{"compound": "Li3Sc3HfSe8", "space_group": "R-3m", "method": "r²SCAN", "r2SCAN-calculated gap in the absence of spin-orbit effects [eV]": 1.29}